{"compound": "low-density amorphous InGaZnO₄ (5.53 g/cm³)", "system": "In atom (with a share of the trapped electrons; neighbours O at 2.22, 2.23 and 2.26 Å; H at 1.82 Å; nearest metal In at 2.84 Å; 1.82 Å from the defect) at an O vacancy holding one H (charge -1; as H on metal; the missing O was bonded to 4 In; nearest metals In at 1.9 Å, In at 2.0 Å, In at 2.5 Å, In at 2.7 Å and Ga at 3.6 Å)", "method": "HSE06 ΔSCF on r²SCAN geometries", "remark": "not checked against measurements; a learned potential made the glass; metals trap two of the electrons, and in HSE06 such forms are almost never as stable as charge +1; includes a lasting rearrangement of the glass; without the cell's charged background, about 0.2 eV higher per unit of positive charge", "core-level In 3d binding-energy shift (relative to its element's mean in the defect-free film) [eV]": -0.28}
{"compound": "amorphous indium gallium oxide with an atomic In:Ga ratio of 2:1", "system": "In atom (with a share of the trapped electrons; neighbours O at 2.12, 2.18, 2.34 and 2.49 Å; nearest metal In at 2.79 Å; 3.41 Å from the defect) at interstitial H (charge -1; as a hydroxyl; nearest metals Ga at 2.4 Å, In at 2.4 Å, Ga at 2.4 Å, In at 2.7 Å and Ga at 2.7 Å)", "method": "LAK ΔSCF on r²SCAN geometries", "remark": "not checked against measurements; a learned potential made the glass; the structure isn't a minimum in HSE06; metals trap two of the electrons, and in HSE06 such forms are almost never as stable as charge +1; without the cell's charged background, about 0.2 eV higher per unit of positive charge", "core-level In 3d binding-energy shift (relative to its element's mean in the defect-free film) [eV]": -0.19}
{"compound": "amorphous indium gallium oxide with an atomic In:Ga ratio of 3:1", "system": "In atom (neighbours O at 2.17, 2.19, 2.22, 2.23, 2.23, 2.41 and 2.44 Å; nearest metal In at 3.26 Å; 2.81 Å from the defect) at interstitial H (charge +1; as a hydroxyl; nearest metals In at 2.7 Å, In at 2.8 Å, In at 2.8 Å, Ga at 3.0 Å and In at 3.2 Å)", "method": "r²SCAN ΔSCF", "remark": "not checked against measurements; a learned potential made the glass; includes a lasting rearrangement of the glass; without the cell's charged background, about 0.2 eV higher per unit of positive charge", "core-level In 3d binding-energy shift (relative to its element's mean in the defect-free film) [eV]": -0.04}
{"compound": "amorphous oxide with a metal composition of In:Ga:Zn = 1:1:4", "system": "In atom (neighbours O at 2.08, 2.13, 2.14, 2.16 and 2.62 Å; nearest metal Zn at 3.02 Å; 2.49 Å from the defect) at interstitial H (charge +1; as a hydroxyl; nearest metals Zn at 2.3 Å, Zn at 2.4 Å, Zn at 2.4 Å, In at 2.5 Å and Zn at 2.6 Å)", "method": "LAK ΔSCF on r²SCAN geometries", "remark": "not checked against measurements; a learned potential made the glass; includes a lasting rearrangement of the glass; without the cell's charged background, about 0.2 eV higher per unit of positive charge", "core-level In 3d binding-energy shift (relative to its element's mean in the defect-free film) [eV]": 0.77}